DFT results

We ran ωB97M-V//r²SCAN+rVV10 with a CCSD(T) cluster correction on the etch step (*O)3SiF + HF(g) + H2O(g) → (*O)2SiF2 + *OH + H2O(g) (HF breaking the Si-O back bond, with H2O as the proton's relay) on a-SiO2, surface OH number density = 4.1 per nm² (initial first coordination shell of one Si: F at 1.59 Å and O at 1.60, 1.62, 1.63 Å, in-plane cell area 1.45 nm²) (remark: not checked against measurements; one patch of a glass that a learned potential made; one site of one small amorphous model; the reference surface relaxed to a lower form; the surface is metastable, as it has a lower form) and found that its coadsorption energy of the two molecules before reaction (negative = bound) is -1.18 eV, its energy of the separated products relative to the separated reactants is -1.03 eV and its E(adsorbed products) − E(separated reactants) is -1.60 eV.